Simulation summary

magnesium titanium nitride (Mg4TiN4) in P-43m, cubic | DFT (PBEsol) | hole conductivity effective mass (directional harmonic mean) 1.202 m₀ | GH 79.30 GPa | Young's modulus E in the Hill approximation 198.7 GPa | c11 251.0 GPa | c12 75.63 GPa
Sc5In2N7 in C2/m, -2.25% biaxial strain in the (001) plane, other dimensions held | DFT (r2SCAN) (remark: doubtful) | hole conductivity effective mass (directional harmonic mean) 0.619 m₀
ordered Zn0.5Cd0.5In2Se4 in C2, monoclinic | DFT (r2SCAN) | hole conductivity effective mass (directional harmonic mean) 0.339 m₀
ordered WSe1.5Te0.5 in P3m1, trigonal | optB88-vdW | hole conductivity effective mass (directional harmonic mean) 1.029 m₀
sodium lanthanum hafnium oxide (NaLaHf2O6) in I-42m, tetragonal, (110) plane strained biaxially by +2%, remaining dimensions unchanged | DFT (r2SCAN) | hole conductivity effective mass (directional harmonic mean) 1.316 m₀ | mean in-plane stress (negative in compression) 8.072 GPa
yttrium gallium nitride (YGa4N5) in Immm, orthorhombic | AM05 | hole conductivity effective mass (directional harmonic mean) 0.293 m₀
Ba2ScSbO6 in P4/mmm, tetragonal | DFT (r2SCAN) (remark: doubtful) | hole conductivity effective mass (directional harmonic mean) 1.641 m₀
NaNCO in R3m | DFT (PBEsol) | hole conductivity effective mass (directional harmonic mean) 2.441 m₀
ordered Ba0.5Sr0.5ZrO3 in P4/mmm, tetragonal | DFT (PBEsol) (remark: doubtful) | hole conductivity effective mass (directional harmonic mean) 1.233 m₀
ordered W0.75Mo0.25S0.5Se1.5 in P3m1, trigonal | PBE+D3(BJ) | hole conductivity effective mass (directional harmonic mean) 1.007 m₀
TiSiO4 in P-3m1, trigonal | DFT (r2SCAN) | hole conductivity effective mass (directional harmonic mean) 1.176 m₀
CdZrO2Br2 in P4mm, tetragonal, at p = 1 GPa | DFT (LDA) (remark: doubtful) | hole conductivity effective mass (directional harmonic mean) 1.316 m₀
Ge3SiO8 in R-3, +2.4% biaxial strain in the (0001) plane | DFT (PBE) | hole conductivity effective mass (directional harmonic mean) 0.607 m₀
ZnZrCSe in P3m1, trigonal | vdW-DF (remark: doubtful) | hole conductivity effective mass (directional harmonic mean) 0.667 m₀
ordered In0.5Al0.5P0.75As0.25 in Amm2, orthorhombic | DFT (PBEsol) | hole conductivity effective mass (directional harmonic mean) 0.212 m₀
sodium lithium bismuth sulfide (NaLi2Bi3S6) in C2/m, monoclinic, +1.5% equibiaxial strain in (010) | PBE+D4 (remark: doubtful) | hole conductivity effective mass (directional harmonic mean) 0.900 m₀
titanium oxide (TiO2) in Fd-3m, cubic, +2.4% equibiaxial strain in (001) | LAK (remark: doubtful) | hole conductivity effective mass (directional harmonic mean) 1.367 m₀ [measured: unstrained TiO2 (anatase, I41/amd): hole mass = 0.8 m_e (298 K)]
scandium gallium aluminum oxide (ScGaAl2O6) in R3, rhombohedral, uniaxial strain ∥ [0001]: +1.5% | PW91 (remark: doubtful) | hole conductivity effective mass (directional harmonic mean) 3.313 m₀
ordered Ga0.75Al0.25As in Pmm2, orthorhombic, -1% equibiaxial strain in (100) | DFT (PBE) | hole conductivity effective mass (directional harmonic mean) 0.099 m₀ | energy relative to the unstrained structure 2.138 meV/atom | mean in-plane stress (negative in compression) -1.419 GPa
indium gallium oxide (InGaO3) in R32, rhombohedral, +2% equibiaxial strain in (0001) | DFT (LDA) (remark: doubtful) | hole conductivity effective mass (directional harmonic mean) 2.506 m₀
ordered Sb2S1.5Se1.5 in Pm, monoclinic, uniaxial strain ∥ [010]: -0.5% | PBE+D3(BJ) | hole conductivity effective mass (directional harmonic mean) 0.554 m₀ | energy relative to the unstrained structure 0.146 meV/atom | uniaxial stress σ (positive in tension) -0.362 GPa
AlB2N2P in Cm, on the lattice of GaB2N2P | DFT (PBEsol) | hole conductivity effective mass (directional harmonic mean) 0.498 m₀
NaTaSO2 in P4/mmm | PW91 (remark: doubtful) | hole conductivity effective mass (directional harmonic mean) 0.445 m₀
potassium calcium iodide (KCaI3) in P4/mbm, tetragonal | DFT (r2SCAN) (remark: doubtful) | hole conductivity effective mass (directional harmonic mean) 0.860 m₀
half-Heusler TiPtGe, -0.8% equibiaxial strain in (001) | PBE+SOC | hole conductivity effective mass (directional harmonic mean) 0.682 m₀
GeSc2S2Te2 in I-4m2, tetragonal | DFT (LDA) | hole conductivity effective mass (directional harmonic mean) 0.266 m₀
ordered Sn0.5Si0.5C in P3m1, trigonal | DFT (PBEsol) | hole conductivity effective mass (directional harmonic mean) 0.450 m₀
ordered Ga0.75Al0.25P in R3m, rhombohedral | DFT (PBE) | hole conductivity effective mass (directional harmonic mean) 0.223 m₀
GeSi6 in R3m, rhombohedral, +2% equibiaxial strain in (0001) | DFT (PBEsol) | hole conductivity effective mass (directional harmonic mean) 0.210 m₀ | energy relative to the unstrained structure 10.66 meV/atom | mean in-plane stress (negative in compression) 4.011 GPa
CsRbNaScF6 in P4/nmm | DFT (PBEsol) (remark: doubtful) | hole conductivity effective mass (directional harmonic mean) 5.491 m₀
tetragonal perovskite BaTiO3 | DFT (PBE) (remark: doubtful) | hole conductivity effective mass (directional harmonic mean) 1.253 m₀
Si2CN4 in Aea2 | DFT (PBE) (remark: doubtful) | hole conductivity effective mass (directional harmonic mean) 1.971 m₀